Computed values

Formula & Space group & Method & Remark & Formation energy [eV/atom] \\
\hline
HfMnGa2 & Cmmm & AM05 & doubtful: it includes the strain energy of another functional's geometry & -0.26 \\